Within r2SCAN+rVV10, wurtzite ZnS alloyed with Cd at 25% of the cation sites (fully relaxed, one Zn36Cd12S48 SQS, uniform switching through the layered hexagonal (P6_3/mmc) structure) is found to have a mean travel of the anions relative to the cations of 1.589 Å and an effective charge of an anion over its travel of -1.98 e.
Within PBEsol ΔSCF on r2SCAN+rVV10 geometries, a C atom (in a molecule with no bond to the surface; bonded to 2 H and 2 C) of intact adsorbed Si(nPr)(OMe)3 on (101) surface of α-cristobalite SiO2 bearing 2.4 trimethylsiloxy and 2.4 OH groups per square nanometer (adsorbate coverage of 0.61 per nm²) (remark: not checked against measurements; one of several forms of this termination) is found to have a core-level C 1s binding-energy shift (relative to C bonded to 2 H and 2 C in gaseous Si(nPr)(OMe)3) of -0.40 eV.
Within HSE06 on r2SCAN+rVV10 geometries, barium-doped Hf0.5Zr0.5O2, monoclinic P21/c polymorph, 3.12% cation-site substitution, 1.56% of O sites vacant as compensation (epitaxial constraint: polar phase (111), biaxial strain 0%, orientation of lowest energy for this phase, 1 SQS, Zr16Hf15BaO63) (remark: not checked against measurements; the monoclinic phase is strongly distorted) is found to have a highest filled level relative to the polar Pca21 film's (aligned at the anions) of 0.07 eV and a lowest empty level relative to the polar Pca21 film's (aligned at the anions) of -0.15 eV.
Within GGA-PBEsol, diffusion of the pair of substitutional Mg and a vacancy on Al sites along the Σ5 (310)[001] symmetric tilt grain boundary in CsCl-type IrAl (remark: not checked against measurements) is found to have a migration barrier (along [001]) of 1.67 eV, a migration barrier (along [1-30]) of 4.83 eV, a migration barrier in the easiest direction minus the bulk's of -1.11 eV and a migration barrier in the easiest direction minus the bulk's, plus the segregation energy of -1.23 eV.
The Mg_Zr-C_O associate in m-zirconium(IV) oxide (charge 0, spin 1, on the O site with 3 Zr at a mean 2.09 Å, about C1 symmetry, nucleus: O with 4 Zr at 2.11 to 2.32 Å, 2.61 Å from the atom with the most spin) was studied in HSE, where its principal ¹⁷O hyperfine value (smallest in size) equals -10.2 MHz, its principal ¹⁷O hyperfine value (middle in size) equals -10.4 MHz, its principal ¹⁷O hyperfine value (largest in size) equals -19.5 MHz and its core-polarization part of the isotropic ¹⁷O hyperfine coupling equals 2.04 MHz.
A Br atom (bonded to 3 W of the surface; one of 2 alike) of reacted Br2 (split into 2 × Br (on W)) on clean W(110) (adsorbate coverage of 0.88 per nm²) was studied in PBEsol ΔSCF on r2SCAN+rVV10 geometries (remark: its lab check passed, but had no case like this; other products may be lower), where its core-level Br 3d5/2 binding energy (from the Fermi level, calibrated to one measured line) equals 69.89 eV.
Within GGA-PBEsol, polar Pca2₁ ZrO2 with cation-site fractions of 3.12% Ge and 3.12% Sn (σ = 0, Zr30GeSnO64 SQS (one configuration), monodomain, direction 1 = longest axis, direction 3 = +P defined from the fluorite structure) (remark: not checked against measurements) is found to have an elastic constant C44 of 77 GPa, an elastic constant C55 of 71 GPa and an elastic constant C66 of 109 GPa.
sigma-5 (310)[001] symmetric tilt grain boundary in fcc Rh with Zr impurity (one impurity atom per 0.91 nm²) was studied in r²SCAN (remark: only its sign was checked against measurements), where its Rice-Wang change in the work of separation per solute atom (negative if embrittling) (solute at its most stable site on either fracture surface) equals 0.40 eV and its change in the work of separation per area (solute at its most stable site on either fracture surface) equals 0.07 J/m².
An O atom (neighbours Zn at 1.96 Å (which has 4 O), Zn at 2.02 Å (4 O), Zn at 2.09 Å (4 O), In at 2.20 Å (6 O)) in non-crystalline InGaZnO4 formed by cooling at 3 kelvin per picosecond (defect-free quenched configuration #7, spectral broadening 1 eV, measured ZnO peak used as the energy calibration standard) was studied in r2SCAN with half a core hole (remark: such values missed their lab check; a learned potential made the glass), where its onset of the O K-edge absorption (where the cross-section reaches 0.25 Mb) equals 531.96 eV, its centroid of the O K-edge absorption (over 528 to 548 eV) equals 538.43 eV, its peak energy of the O K-edge absorption (1st of 4 peaks) equals 534.3 eV, its peak energy of the O K-edge absorption (2nd of 4 peaks) equals 536.4 eV, its peak energy of the O K-edge absorption (3rd of 4 peaks) equals 538.5 eV and its peak energy of the O K-edge absorption (4th of 4 peaks) equals 542.4 eV.
the gas-phase reaction InH2Cl + H2 → InH3 + HCl was studied in ωB97X-D3(BJ), where its In-Cl distance (reacting bond in the first reactant) equals 2.33 Å, its In-Cl Mayer bond order (reacting bond in the first reactant) equals 0.96, its Hirshfeld charge on the In in the first reactant equals 0.55 e, its H-H distance (reacting bond in the second reactant) equals 0.76 Å and its H-H Mayer bond order (reacting bond in the second reactant) equals 1.00.
A surface Si atom (bonded to N and 2 Si, and to O of the adsorbate; 1.6 Å below the adsorbate-free surface's top heavy atom) beside reacted CO2 (inserted into a surface Si-Si bond) on NH2/H-terminated Si(100)-(2×1) (one of each per dimer, all NH2 on the same side of the dimer row) (adsorbate coverage of 0.85 per nm²) was studied in r2SCAN ΔSCF on r2SCAN+rVV10 geometries (remark: other products may be lower), where its core-level Si 2p3/2 binding energy (from the vacuum level of the adsorbate-free surface, calibrated to one measured line) equals 104.79 eV, its core-level Si 2p3/2 binding-energy shift (relative to the substrate's own line) equals 1.55 eV, its initial-state part of the Si 2p3/2 shift (relative to the substrate's own line) equals 0.86 eV and its final-state (screening) part of the Si 2p3/2 shift (relative to the substrate's own line) equals 0.69 eV.
Within r2SCAN+rVV10, the reaction Al* + 3 F* + CH3CN(g) → AlF3(CH3CN)(g) at the added Al atom (originally bonded to 5 F) on α-AlF3(01-12) with one added AlF3 unit (1.92 nm² cell) (remark: not checked against measurements) is found to have an overall reaction energy per atom removed of 2.02 eV.
Within r2SCAN molecular dynamics, the recoil ejection of Si from the surface of reconstructed bare β-Si3N4(0001) (kick 25° from the outward normal at a random open azimuth to the Si atom, which has 3 Si-N bonds to the surface and lies 0.66 Å below the highest atom, 1.50 nm² cell at 0 K, one trajectory after a recoil of 19.74 eV, the departing fragment being the kicked atoms with any ligands that hung on them, less any that have broken away) is found to have a kinetic energy of the departing fragment along the normal (at 5.54 fs) of 14.43 eV, a kinetic energy of the departing fragment along the normal (at 10.6 fs) of 13.93 eV, a kinetic energy of the departing fragment along the normal (at 15.83 fs) of 12.68 eV, a kinetic energy of the departing fragment along the normal (at 21.36 fs) of 10.57 eV, a kinetic energy of the departing fragment along the normal (at 27.48 fs) of 7.79 eV and a kinetic energy of the departing fragment along the normal (at 34.59 fs) of 5.12 eV.
Within LAK on r2SCAN geometries, an O vacancy holding one H (charge 0; as H on metal; the missing O was bonded to 2 In and 2 Ga; nearest metals Ga at 1.8 Å, In at 2.0 Å, In at 2.3 Å, Ga at 2.5 Å and Ga at 3.7 Å) in amorphous In-Ga-O with In:Ga = 1:2 (remark: not checked against measurements; a learned potential made the glass; it may ionize in a larger cell; this form is never the stable one in HSE06) is found to have a standard deviation of the whole ESR pattern from In, Ga and H hyperfine splittings of 161.5 mT, a standard deviation of the whole ESR pattern from In, Ga and H hyperfine splittings (without the nucleus that adds most) of 27.0 mT and a participation ratio of the spin (as a share of a cell of about 180 atoms) of 0.022.
Within RPBE//rev-vdW-DF2, the reaction MoO2I2* + B* → MoO2I* + BI* on Mo(110) precovered with 23.2 B per nm² (1.12 nm² cell) (remark: the path may rise further; only an estimate, as no saddle converged) is found to have an activation barrier from the separately adsorbed reactants of 0.72 eV.
Within DD-r2SCAN + one-dimensional multiphonon theory with HSE06 coupling, interstitial O in HfZrO4 (Pc) (net spin 0 μB at charge +2 and 1 μB at charge +1, in a metastable form at charge +2) (remark: one charge is never the lowest (negative U); one vibration describes it poorly; the host also self-traps holes; such values missed their lab check badly, and real capture can be far faster) is found to have a direct multiphonon capture cross-section at 300 K (hole capture at charge +1) of 5.6e-23 cm².